{"formula": "H-passivated Si(110) (initially one H per top-layer Si) with HCl added at a coverage of 4.8 nm⁻²", "case": "recoil ejection of SiHCl2 from the surface, 1.25 nm² cell, 0 K, one simulation of a 4.862 eV kick along the outward normal to the whole SiHCl2 unit, which is anchored by 1 Si-Si bond and whose Si sits 1.91 Å below the top atom", "xc": "r2SCAN molecular dynamics", "remark": "may be off, as the trajectory didn't conserve energy well", "SiHCl2 displacement along the outward normal at t = 18.39 fs [Å]": 0.550, "SiHCl2 displacement along the outward normal at t = 35.99 fs [Å]": 1.03, "SiHCl2 displacement along the outward normal at t = 55.79 fs [Å]": 1.50, "SiHCl2 displacement along the outward normal at t = 82.19 fs [Å]": 2.02, "SiHCl2 displacement along the outward normal at t = 117.39 fs [Å]": 2.51, "SiHCl2 displacement along the outward normal at t = 299.99 fs [Å]": 3.00}